Calculated properties

According to r²SCAN, NiMo₂W (space group No. 123) has a formation energy of 0.2 eV per atom. At the G0W0+BSE level, LiNaGeTeO₆ (space group No. 146) (under biaxial strain of -1% in the (0001) plane) shows a binding energy of the lowest direct exciton of 1.224 eV, an energy of the lowest bright exciton of 5.421 eV and a refractive index at 589 nm with excitons of 1.786. At the r²SCAN level, V₂Nb₂Si₃ (space group No. 12) shows a volume of 14 Å³ per atom. At the r2SCAN+SOC level, SnIn₇Pt₄Rh₂ (space group No. 6) (uniaxial strain ε = +0.8% along [100]) shows a density of states within about 0.4 eV of the Fermi level of 0.474 states/eV per atom. According to r²SCAN, VCoCuO₄ (space group No. 63) has a magnetic moment of 0.0 μB per atom. At the r²SCAN level, Ti₂Zr₂S₇Se (space group No. 8) shows a mean distance from the Ti site to its 6 nearest neighbours of 2.463 Å. At the HSE level, USn (space group R-3m) (remark: doubtful: it relaxed to a cell whose proportions differ from the given one's by over 8%) shows a magnetic moment of 1.1 μB per atom. According to GGA-PBEsol, Sn₂Os₃Nb₂ (space group No. 160) (uniaxial strain ε = -3% along [0001]) has a volume of 17 Å³ per atom. According to MACE-MPA-0 (machine-learned potential), ZnSr₂AsPO₈ (space group No. 160) has a lowest optical phonon at the zone centre (negative if imaginary) of -76.09 cm⁻¹. According to r²SCAN, AlK₂F₆ (space group No. 164) (external pressure of 15 GPa) has a density of states within about 0.2 eV of the Fermi level of 1.223 states/eV per atom. According to MS-PBEl, Rh₈Zr (space group No. 139) has a volume of 14 Å³ per atom. At the MACE-MPA-0 (machine-learned potential) level, NiMoV₃Ti₃ (space group No. 148) (remark: without LO-TO splitting) shows a highest zone-center phonon of 223 cm⁻¹. Experiment gives unstrained PtSe2 (CdI2 type, P-3m1) a = 3.732, c = 5.072 Å. Experiment gives unstrained PtSe2 (P-3m1) a density of 9.53 g/cm³. According to r2SCAN+D3(BJ), 1T-PtSe₂ (space group No. 164) (uniaxial strain ε = -0.5% along [11-20]) has a lattice constant a of 3.732 Å, a lattice constant c of 5.230 Å, a density of 9.325 g/cm³, a mean distance to the nearest neighbour of 2.511 Å, a shortest distance from Se to its first shell of neighbours of 2.511 Å and a longest distance from Se to its first shell of neighbours of 2.515 Å. According to GGA-PBEsol, VInCd₂As₄ (space group No. 82) has a density of states within about 0.2 eV of the Fermi level of 0.189 states/eV per atom, a shear modulus (Hill average) of 11.99 GPa, a Young's modulus (Hill average) of 33.71 GPa, an elastic constant C11 of 74.39 GPa, an elastic constant C12 of 55.76 GPa and an elastic constant C13 of 52.47 GPa. At the GGA-PBEsol level, Be3Zn3S4Te2 (space group P3m1) (+0.75% biaxial strain in the (0001) plane) shows a volume of 20 Å³ per atom. At the rev-vdW-DF2 level, VTe₃ (space group No. 11) shows a mean distance from the V site to its 7 nearest neighbours of 2.752 Å. At the PET-OMat-S (machine-learned potential) level, Ge₃STe₂ (space group No. 8) shows a formation energy of -0.1 eV per atom. According to r²SCAN, TaTi2Se4Te2 (space group P3m1) (remark: doubtful: the average over energy may be far from the value at the Fermi level itself, and can even change the other way) has a density of states within about 0.2 eV of the Fermi level of 0.685 states/eV per atom. At the GGA-PBEsol level, FeTi₂N (space group No. 166) shows an elastic constant C12 of 106.1 GPa, an elastic constant C13 of 95.47 GPa, an elastic constant C33 of 334.7 GPa, an elastic constant C44 of 43.43 GPa, a largest spin moment on one atom of 1.004 μB and a Poisson's ratio (Hill average) of 0.321. At the MS1 level, ordered AuCd₀.₅Zn₀.₅ (space group No. 139) (remark: doubtful: it relaxed to a cell whose proportions differ from the given one's by over 8%) shows a volume of 17 Å³ per atom. According to TM, GaRuMnNb (space group No. 216) (remark: doubtful: it includes the strain energy of another functional's geometry) has a formation energy of -0.3 eV per atom. At the r²SCAN level, Ga₅NiMoHf (space group No. 25) shows a density of 9.263 g/cm³, a mean distance to the nearest neighbour of 2.600 Å, a lattice constant a of 3.681 Å, a lattice constant b of 3.759 Å, a lattice constant c of 8.831 Å and a mean distance from the Hf site to its 12 nearest neighbours of 2.862 Å. According to r2SCAN+D3(BJ), Ti2Cl3Br3 (space group Amm2) has an onset of strong absorption (10 per μm) of 1.141 eV, a reflectance at 589 nm of 11.92 %, a refractive index at 589 nm of 2.030, an extinction coefficient at 589 nm of 0.196, a refractive index at 193 nm of 1.599 and an extinction coefficient at 193 nm of 1.060. According to PET-MAD-S 1.6 (machine-learned potential), AlIn₂Sb₂As (space group No. 8) has a volume of 31 Å³ per atom. According to GGA-PBEsol, NiW₃Nb₂ (space group No. 5) (external pressure of 8 GPa) has a computed band gap of 0.0 eV. According to r²SCAN, Sr3SnTe4 (space group Pmm2) (+2% uniaxial strain along [001]) has a computed smallest direct gap of 1.139 eV. According to PBEsol+DMFT, AgCo₇ (space group No. 225) (same cell size and shape as Rh₇Ag) has a computed band gap of 0.0 eV. According to SevenNet-l3i5 (machine-learned potential), MgGaInSe₄ (space group No. 160) has a volume of 28 Å³ per atom. At the rev-vdW-DF2 level, Ni₅Fe₂V (space group No. 139) (remark: doubtful: it includes the strain energy of another functional's geometry) shows a formation energy of -0.1 eV per atom. At the r2SCAN+rVV10 level, PtRuCaSi₂ (space group No. 119) shows a density of states within about 0.2 eV of the Fermi level of 0.288 states/eV per atom. At the LDA (VWN) level, L21 GaFe₂Ti (under biaxial strain of +1.5% in the (001) plane) (remark: doubtful: the cells may differ in a second way, such as a distortion that only some of them made, so their differences needn't come from the stated change) shows a density of states within about 0.2 eV of the Fermi level of 0.964 states/eV per atom. At the r²SCAN level, InSc₂YN (space group No. 123) (under biaxial strain of -1.5% in the (100) plane) shows a volume of 19 Å³ per atom.